Simulation summary

| crystal | symmetry | case | method | CBM depth below vacuum [eV] | measured |
|---|---|---|---|---|---|
| bismuth telluride | No. 166 | atomically thin sheet, 1 layer | PBE+D3(BJ) | 4.32 | Bi2Te3 (R-3m): electron affinity 5.2 eV |